Calculated properties

- TaTiP (Pnma): LAK DOS within ~0.4 eV of E_F 0.362 states/eV per atom